Calculated properties

Crystal	Case	Functional	Average Bader charge per Al atom [e]	Average Bader charge per La atom [e]	Average Bader charge per Sc atom [e]	Average Bader charge per N atom [e]
lanthanum-doped Al₀.₈₃Sc₀.₁₇N, hexagonal BN-like polymorph with planarity enforced, 4.17% cation-site doping	stress-free, one quasi-random Al38Sc8La2N48 cell	r2SCAN+rVV10	2.51	1.77	1.89	-2.37